crystal	symmetry	case	theory	distance between Gd and its nearest neighbor O in the +2 charge state [Å]	displacement of Gd from the lattice site in charge state +2 [Å]	distance between Gd and its nearest neighbor O in the +1 charge state [Å]	displacement of Gd from the lattice site in charge state +1 [Å]	distance between Gd and its nearest neighbor O in the 0 charge state [Å]	displacement of Gd from the lattice site in charge state 0 [Å]
ZnInGaO4	R3m, #160	Gd_In defect	DD-RSH-CAM	2.18	0.37	2.28	0.14	2.28	0.16